| Formula | System | Method | Remark | Result |
|---|---|---|---|---|
| freestanding (001)-oriented HfO$_2$ thin film 7 cation layers thick, cut from the ferroelectric orthorhombic Pca2_1 phase | polar axis c, bare, faces named by its polarization as cut | r2SCAN+rVV10 | not checked against measurements; the film left that phase as it relaxed, and what it became depends on the search | average M–O_2c bond length on the negative polar face 2.01 Å; Bader charge averaged over O atoms bound to 2 cations on the face with negative polarization charge -1.27 e; average M–O_3c bond length on the negative polar face 2.08 Å; Bader charge averaged over O atoms bound to 3 cations on the face with negative polarization charge -1.31 e |
| a free-standing (111) film of 4 cation layers cut from non-polar orthorhombic (Pbcn) Hf0.5Zr0.5O2 | indexed on a 4.9 × 5.7 × 5.2 Å cell, Hf and Zr in alternate planes, bare | r2SCAN+rVV10 | not checked against measurements; it may have no barrier to the lower form; only metastable | mean d(M–O_2c) on the lower-E$_{vac}$ face 1.99 Å; average net charge from Bader partitioning for oxygen bonded to 2 cations at the surface with the lower vacuum energy level -1.27 e; mean d(M–O_3c) on the lower-E$_{vac}$ face 2.13 Å; average net charge from Bader partitioning for oxygen bonded to 3 cations at the surface with the lower vacuum energy level -1.35 e |